* C7H10NO5P [No. 2]: r²SCAN+rVV10 electron density of states mass 3.2 m_e, effective density of conduction states at 300 K 1.4e+20 per cm³, distance to the next conduction band 0.16 eV, hole mass 3.1 m_e, hole density of states mass 4.8 m_e, effective density of valence states at 300 K 2.6e+20 per cm³
* InBr3 [No. 148]: r²SCAN+rVV10 electron density of states mass 0.41 m_e, effective density of conduction states at 300 K 6.5e+18 per cm³, distance to the next conduction band 0.55 eV, hole mass 3.0 m_e, hole density of states mass 10 m_e, effective density of valence states at 300 K 8.3e+20 per cm³